the study of a defect (r2SCAN+rVV10, against HSE06's band edges) predicts that a H interstitial in ordered Ta0.5Nb0.5VO5 (space group P21/c) has a formation energy of interstitial H⁺ at the valence-band top, from H2 gas of -2.79 eV.

the study of a defect (r2SCAN+rVV10, against HSE06's band edges) predicts that a H interstitial in VSbO5 (space group C2/c) has a formation energy of interstitial H⁺ at the valence-band top, from H2 gas of -2.81 eV.